Calculated properties

| Compound | Case | Method | Shortest Si-W distance [Å] | Bader charge of the Si solute [e] | Expansion normal to the boundary, relative to the clean one [Å] |
|---|---|---|---|---|---|
| Si impurity in the Σ19 (116)[1-10] symmetric tilt boundary of bcc tungsten | on W sites, solute coverage 1.62 atoms/nm² | r2SCAN meta-GGA | 2.53 | -0.60 | -0.13 |